DFT results

H₂ on the (111) surface of iridium precovered with 5.8 CO species per nm², simulation cell of 1.03 nm² in the surface plane / RPBE//rev-vdW-DF2 (remark: the same calculation in rev-vdW-DF2 missed its lab check on clean surfaces) / surface binding energy of the adsorbate, Eb (negative if bound) 0.05 eV / ΔΔE_ads vs. clean surface (positive = weaker binding) 0.03 eV
COS adsorbed on silanol-terminated α-cristobalite SiO₂(101), 4.9 single (non-geminal) silanols per nm², undissociated, 0.61 molecules/nm² / r2SCAN+rVV10 (remark: this method missed its lab check) / adsorption energy, negative when adsorption is favourable -0.33 eV
Hf(OiPr)4 adsorbed on bare Ru(0001), undissociated, 0.63 molecules/nm² / rev-vdW-DF2 (remark: the same calculation in r2SCAN+rVV10 missed its lab check; counts from the monomer, though the vapour can be largely dimers) / adsorption energy, negative when adsorption is favourable -2.71 eV
Hf(NMe2)4 adsorbed on hydroxylated monoclinic HfO2(-111), with 2.3 terminal OH and 2.3 bridging OH per nm², undissociated, 0.76 molecules/nm² / rev-vdW-DF2//r2SCAN+rVV10 (remark: not checked against measurements; at best metastable, as a reacted form is lower in r2SCAN+rVV10) / adsorption energy, negative when adsorption is favourable -2.40 eV
Hf(MeCp)2Me(OMe) adsorbed on β-Si3N4(0001) with 6.0 NH2 and 6.0 NH per nm², undissociated, 0.67 molecules/nm² / RPBE-D3//r2SCAN+rVV10 (remark: not checked against measurements) / adsorption energy, negative when adsorption is favourable -0.81 eV
SiH₄ on Cl-precovered Rh(111) (4.0 Cl/nm²), simulation cell of 1.01 nm² in the surface plane / rev-vdW-DF2 (remark: this method missed its lab check on clean surfaces; an adsorbed state may be short-lived; it may split as it lands) / surface binding energy of the adsorbate, Eb (negative if bound) -0.48 eV
AlF adsorbed on Mo(111) / rev-vdW-DF2 (remark: this method missed its lab check) / surface binding energy of the adsorbate, Eb (negative if bound) -3.09 eV / E_f [reference phases: Al(s), HF(g), H₂(g)] -3.03 eV
HexSH adsorbed on hydroxylated α-Al2O3(0001), with 15.3 bridging OH per nm², coverage 0.73 per nm², intact / rev-vdW-DF2//r2SCAN+rVV10 (remark: not checked against measurements) / adsorption energy, negative when adsorption is favourable -0.73 eV
SiH₄ adsorbed on the clean adatom–rest-atom reconstructed Si(111)-(2×2) surface, undissociated, 0.65 molecules/nm² / RPA@PBEsol//r2SCAN+rVV10 (remark: not checked against measurements) / adsorption energy, negative when adsorption is favourable -0.18 eV
PH₃ adsorption on the pristine TiN(111) slab with Ti termination, undissociated, 1.08 molecules/nm² / RPBE (remark: the same calculation in r2SCAN+rVV10 missed its lab check; the slab's magnetism is unchecked; at best metastable, as a reacted form is lower in r2SCAN+rVV10) / adsorption energy, negative when adsorption is favourable -0.71 eV